{"compound": "TiSi2", "space_group": "Fddd", "system": "freestanding 0.87 nm thick membrane with (111) surface orientation, made, cell setting a shortest and c longest, 14 layers thick, Si termination top and bottom with the cut 0.28 Å above the next Si layer, ordered adsorbed H at 4.4 nm⁻² on the top side only", "method": "PBEsol on rescaled r2SCAN geometries", "N(E_F) per atom of the conductor [states/(eV atom)]": 0.417}
{"compound": "NbP", "space_group": "I4_1md", "system": "freestanding 0.66 nm thick membrane with (112) surface orientation, made, asymmetric slab of 6 atomic layers, ordered Cl adlayer (3.4 atoms/nm²) on the Nb-terminated top surface", "method": "RPBE on rescaled r2SCAN geometries", "remark": "functionals differ widely on its moments", "N(E_F) per atom of the conductor [states/(eV atom)]": 0.823}
{"compound": "Al3Ir", "space_group": "P6_3/mmc", "system": "freestanding nanowire (growth direction [10-10], diameter 0.56 nm), wire stoichiometry Al9Ir3, 12 atoms in the 1D unit cell", "method": "DFT (r2SCAN)", "remark": "partly reconstructed from the ideal cut", "electronic DOS per atom at the Fermi energy (smearing applied, Fermi energy in the bandgap) [states/(eV atom)]": 0.213}
{"compound": "AuAl2", "space_group": "Fm-3m", "system": "freestanding 0.5 nm thick membrane with (100) surface orientation, made, 3 atomic layers, symmetric Al termination", "method": "PBEsol on rescaled r2SCAN geometries", "N(E_F) [states/(eV atom)]": 0.687}